{"compound": "NbSSe", "system": "P substituting for Se in a sheet, 8.33% P", "method": "r²SCAN", "remark": "doubtful: the cells may differ in a second way, such as a distortion that only some of them made, so their differences needn't come from the stated change", "thickness excluding van der Waals radii [Å]": 3.397, "ΔA_atom/A_atom [%]": 0.207}
{"compound": "CrTiO₄(100) slab", "space_group": "Pmn2₁", "system": "t_film = 8.7 Å", "method": "r²SCAN", "E_vac − E_VBM [eV]": 5.98}
{"compound": "W3GeSi5", "space_group": "Cm", "method": "GGA-PBEsol", "a-axis lattice constant [Å]": 8.509, "lattice parameter b [Å]": 3.221, "c-axis length [Å]": 9.673}
{"compound": "Ga₂InPAs₂(112̄0) slab", "space_group": "P3m1", "system": "t_film = 10.3 Å", "method": "GGA-PBE", "EA [eV]": 4.05}
{"compound": "Ti2GeSi3", "space_group": "C2", "system": "Hf substituting for Ti (next to 3 Ge and 7 Si), 1 in 12", "method": "GGA-PBE", "D(E) averaged from about 0.4 eV below to about 0.4 eV above EF [states/eV per atom]": 0.360}
{"compound": "AgHfGe", "space_group": "I4/mmm", "system": "neutral native Hf interstitial, relative to the pure elements, supercell of 30 atoms", "method": "GGA-PBEsol", "formation enthalpy [eV]": 3.66}
{"compound": "WNbTe₄", "space_group": "Cm", "system": "two-dimensional crystal, 1 layer thick", "method": "GGA-PBE", "D(E) averaged from about 0.2 eV below to about 0.2 eV above EF [states/eV per atom]": 0.655}
{"compound": "Sb₄Se₃Te₃", "space_group": "Pm", "method": "MACE-MPA-0+D3(BJ) (machine-learned potential)", "remark": "without LO-TO splitting", "ω_max(Γ) [cm⁻¹]": 189}
{"compound": "Sn₃S₃TeSe₂", "system": "two-dimensional crystal", "method": "HSE03", "remark": "doubtful", "E_vac − E_VBM [eV]": 6.49}
{"compound": "silicon dioxide (SiO₂)", "system": "(100)-oriented film, around 10 angstroms thick, outermost oxygen swapped out for sulfur", "method": "GGA-PBE", "EA [eV]": 3.62}
{"compound": "B2 FeCo(110) slab", "space_group": "Pm3̄m", "system": "t_film = 6.0 Å", "method": "GGA-PBE", "D(E) averaged from about 0.2 eV below to about 0.2 eV above EF [states/eV per atom]": 0.748, "spin polarization P close to the Fermi level [%]": -58.87, "maximum spin magnetic moment on a single atom [μB]": 2.887}
{"compound": "Fe3Co2Ni", "space_group": "P-3m1", "system": "(11-20) surface, 8.0 Å film", "method": "MEAM (force field)", "surface energy [J m⁻²]": 2.21}
{"compound": "TaS2", "system": "sheet, under +4% of biaxial strain in its plane", "method": "GGA-PBEsol", "electron work function [eV]": 6.06}
{"compound": "W2Re", "space_group": "Fmmm", "system": "(001) surface, 6.6 Å film", "method": "GGA-PBE", "calculated E_gap [eV]": 0.00}
{"compound": "BiSb₃Se₄Te₂", "space_group": "Pm", "method": "SevenNet-l3i5+D3(BJ) (machine-learned potential)", "mean atomic volume [Å³/atom]": 28.2}
{"compound": "GaBNSb(112̄0) slab", "space_group": "R3m", "system": "t_film = 3.5 Å", "method": "GGA-PBEsol", "surface energy [J m⁻²]": 0.34}